Calculated properties

With r2SCAN+rVV10 with HSE06 band edges, we obtain for NaHF2(01-12) (R-3m) on top of HfO2(100) (Pca21) a VBM of NaHF2 relative to HfO2 of -3.55 eV and a CBM of NaHF2 relative to HfO2 of -0.180 eV.